Computed values

1. GeSi3 [P-4m2, No. 115]: HSE06 volume per atom 21 Å^3/atom
2. RbTl2ClBr2 [Cm, No. 8]: HSE06 volume per atom 38 Å^3/atom
3. Bi2SeSCl2 [Pmc21, No. 26]: PET-OMat-S+D3(BJ) (machine-learned potential) volume per atom 27 Å^3/atom
4. Cu4SnPb7 [P-43m, No. 215]: PET-OMat-S (machine-learned potential) volume per atom 26 Å^3/atom
5. LuNbO4 (lutetium orthoniobate) [P2/c, No. 13]: PBEsol volume per atom 12 Å^3/atom
6. In3GaAl4N2P6 [Cm, No. 8]: r2SCAN volume per atom 20 Å^3/atom
7. Hg2Zn3S4Se [I-4m2, No. 119]: PBEsol volume per atom 22 Å^3/atom
8. Sr2Hg3Al [P-6m2, No. 187]: AM05 volume per atom 26 Å^3/atom
9. Sr2Rh3Sb4 [Fmmm, No. 69]: MACE-MPA-0 (machine-learned potential) volume per atom 25 Å^3/atom
10. ZrCo2Al [Fm-3m, No. 225]: EAM (force field) volume per atom 15 Å^3/atom
11. 1T-hafnium(IV) selenide: LDA volume per atom 23 Å^3/atom
12. La3Al3Ga [Imm2, No. 44]: PET-MAD-S 1.6 (machine-learned potential) (remark: doubtful: it relaxed to a cell whose proportions differ from the given one's by over 8%) volume per atom 27 Å^3/atom